Computed values

## Pd$_{2}$YLa in P4/mmm
r2SCAN+rVV10 results
DOS within ~0.4 eV of E$_{F}$: 0.734 states/eV per atom

## Zn$_{3}$Rh$_{2}$La in P6/mmm
HISS results
DOS within ~0.4 eV of E$_{F}$: 0.363 states/eV per atom

## Ni$_{3}$Pd$_{2}$RuGeSi$_{2}$ in Amm2
OFR2 results
DOS within ~0.4 eV of E$_{F}$: 0.501 states/eV per atom
excess enthalpy over a mechanical mixture of P$\bar{6}$2m Pd$_{3}$Ni$_{3}$GeSi$_{2}$ and P$\bar{6}$2m Ru$_{3}$Ni$_{3}$GeSi$_{2}$: 29.14 meV atom⁻¹

## Nb4AsP3 in Cm, Ge substituting for As (site 2 of 2), 1 in 4
r2SCAN meta-GGA results
DOS within ~0.4 eV of E$_{F}$: 0.347 states/eV per atom